LDA on rescaled PBEsol geometries gives the surface step with line direction [010] on the (100) plane of Rh (rhodium) [Fm-3m] (no reconstruction, monolayer-high, from the (701) vicinal surface with 13.2 Å wide terraces) (remark: such dipoles came out smaller than the few measured ones) a step dipole moment per repeat unit (positive when it reduces the work function) of 0.234 D. r2SCAN+rVV10 gives the etch step *NH2 + *NH → *N + NH3(g) (NH3 forming from NH2 and a neighbouring NH; once the site has reacted with 3 HF) on bare GaN(10-10) (0.99 nm² cell) (remark: not checked against measurements; may include halogens' moves to other cations; other bonds change too; the initial surface may have a lower form) a reaction energy (to the separated products, at the best site found) of 2.62 eV.